Calculated properties

tetragonal HfO2; DFT (PBE); cell parameter a: 3.589 Å; lattice constant c: 5.228 Å; theoretical density: 10.38 g/cc; mean distance to the closest neighbouring atom: 2.064 Å; vs observed: HfO2 (phase not stated): density = 10.01 g/cm³
α-quartz-type FePO4 (P3121), -1.5% biaxial strain in the (11-20) plane; DFT (PBEsol) (remark: not the ground state); cell parameter a: 5.060 Å; lattice constant c: 11.14 Å; theoretical density: 3.008 g/cc; mean distance to the closest neighbouring atom: 1.595 Å; shortest P–neighbor distance in the first coordination shell: 1.541 Å; distance from P to its farthest first-shell neighbor: 1.545 Å; vs observed: unstrained FePO4 (quartz type (C8), P3121): a = 5.04 Å; unstrained FePO4 (α, trigonal, P3121): density = 3.05 g/cm³ (298 K, average of several determinations, X-ray crystal structure)